With r²SCAN+D3(BJ), we obtain for B substituting for C (site 8 of 8) in HfNbV2C4 (R3m) (4.17% B) a DOS within ~0.4 eV of E_F of 0.387 states/eV per atom. Calculations on a (10-10)-oriented Mn₃Cu₄Ge₂ surface (P-62m) (17.9 Å slab) with GGA-PBEsol yield a DOS within ~0.2 eV of E_F of 0.510 states/eV per atom, a spin polarisation of the electronic states near the Fermi level of -13.58 % and a maximum local spin moment of 3.479 μ_B. With vdW-DF3-opt1, we obtain for Zr₃Ni₄Ge₄ (Immm) a DOS within ~0.4 eV of E_F of 0.447 states/eV per atom. With rSCAN, we obtain for a neutral Ga vacancy (site 1 of 2) in InGa2AlP4 (P3m1) (32-atom cell) (remark: doubtful: the moment doesn't fit the electron count, so bands are partly filled on this k-mesh) a calculated maximum bandgap in the neighbourhood of the Fermi energy of 0.987 eV and a calculated gap between the highest occupied and lowest unoccupied levels of 0.000 eV. Calculations on a Pd-for-Ru substitution in Mg₂RuPt₉ (P4/mmm) (substituted fraction x = 1/4) with r²SCAN yield a DOS within ~0.4 eV of E_F of 0.905 states/eV per atom. With HSE, we obtain for a (100)-oriented Ti₂Pt₂In surface (P4/mbm) (3.7 Å slab) a vacuum work function of 4.1 eV. Calculations on an Au-for-Ir substitution in ZrTaIr₂ (P4/mmm) (substituted fraction x = 1/16) with HSE (remark: doubtful: this method may have relaxed the cell to another structure than the given one) yield a DOS within ~0.4 eV of E_F of 0.435 states/eV per atom. Calculations on Cu₂ZnSiO₄ (C2/m) with HSE yield a calculated lowest direct bandgap of 3.074 eV and a harmonic mean of the directional hole effective masses of 1.799 m0.